Calculated properties

| compound | case | functional | remark | ¹⁷O QCC (C_Q) [MHz] |
|---|---|---|---|---|
| a-InGaZnO4 (low density, 5.53 g/cc) | O atom (bonded to 3 Ga; 2.97 Å from the defect) at an O vacancy holding one H (charge -1; as H on metal; the missing O was bonded to 1 In, 1 Ga and 1 Zn; nearest metals Zn at 1.8 Å, In at 2.4 Å, Ga at 2.8 Å, In at 2.9 Å and Zn at 3.0 Å) | LAK on r²SCAN geometries | such values missed their lab check; a learned potential made the glass; metals trap two of the electrons, and in HSE06 such forms are almost never as stable as charge +1; includes a lasting rearrangement of the glass | -4.22 |